compound  space group  system  theory  density of states within about 0.4 eV of the Fermi energy [states/eV per atom]
SrScPt2In  I-4m2  W on the Sc site (WSc), substituted fraction x = 1/5  PBEsol  0.675
Nb3Cr3C  Fd-3m  Mo substituting for Nb, 1 in 12  HSE06  0.480
SrAlSi2  P-3m1  neutral Sr vacancy, 32-atom cell  HSE06  0.182
Ba3Sr3Ca8  P-1  neutral vacant Sr site (VSr) (next to 4 Ba, 6 Ca and 2 Sr), 28-atom simulation cell  r²SCAN+SOC  1.283